DFT results

SiO2(101) (α-cristobalite, single SiOH: 4.9 nm⁻²), adsorbed product of the step O-Hf(NEtMe)3* + MeNH2 → O-Hf(NHMe)(NEtMe)2* + HNEtMe (earlier: Hf(NEtMe)4 binds at O-H and loses NEtMe as HNEtMe), adsorbate coverage of 0.61 per nm² / r2SCAN on r2SCAN+rVV10 geometries (remark: the product may have lower forms) / adsorbate-induced vacuum level shift relative to the adsorbate-free surface -0.46 eV
amorphous Al2O3 with 7.2 F per nm², intact adsorbed HNMe2, coverage 0.90 per nm² / r2SCAN on r2SCAN+rVV10 geometries (remark: one small patch, and a learned potential made the glass; the surface is metastable, as it has a lower form) / adsorbate-induced vacuum level shift relative to the adsorbate-free surface -1.10 eV
monoclinic HfO2(001) hydroxylated to 7.6 bridged OH groups/nm², adsorbed product of the step O-H* + SiMe3(NMe2) → O-SiMe3* + HNMe2, adsorbate coverage of 0.95 per nm² / r2SCAN on r2SCAN+rVV10 geometries (remark: the product may have lower forms) / adsorbate-induced vacuum level shift relative to the adsorbate-free surface -0.17 eV
bare Si(100), with buckled dimers (p(2×2)), intact adsorbed C2H4, coverage 0.85 per nm² / r2SCAN on r2SCAN+rVV10 geometries / adsorbate-induced vacuum level shift relative to the adsorbate-free surface -0.40 eV
β-Si3N4(0001) with 6.0 NH2 and 6.0 NH per nm², intact adsorbed Hf(OEt)4, coverage 0.67 per nm² / r2SCAN on r2SCAN+rVV10 geometries / adsorbate-induced vacuum level shift relative to the adsorbate-free surface 0.21 eV
amorphous InGaZnO4 with 6.9 OH per nm², intact adsorbed Sn(NMe2)4, coverage 0.86 per nm² / r2SCAN on r2SCAN+rVV10 geometries (remark: one small patch, and a learned potential made the glass; the surface is metastable, as it has a lower form; at best metastable, as a reacted form is lower) / adsorbate-induced vacuum level shift relative to the adsorbate-free surface -0.84 eV
AlN(10-10) (clean surface), intact adsorbed H2O2, adsorbate coverage of 1.08 per nm² / r2SCAN on r2SCAN+rVV10 geometries (remark: at best metastable, as a reacted form is lower) / adsorbate-induced vacuum level shift relative to the adsorbate-free surface -0.13 eV
Ge(100)(2×1) with 0.5 ML OH and 0.5 ML H paired on each dimer, with OH confined to one side of the row, reacted SiMe3Cl (split into C3H9Si (on O) and Cl (with no bond to the surface)), adsorbate coverage of 0.78 per nm² / r2SCAN on r2SCAN+rVV10 geometries (remark: other products may be lower) / adsorbate-induced vacuum level shift relative to the adsorbate-free surface -0.18 eV